DFT results

r²SCAN gives cubic TaCo<sub>2</sub> (#227) a D(E) averaged from about 0.4 eV below to about 0.4 eV above E<sub>F</sub> of 0.995 states/eV per atom, a spin polarisation of the electronic states near the Fermi level of 0.40 % and a maximum spin magnetic moment on a single atom of 1.438 Bohr magnetons.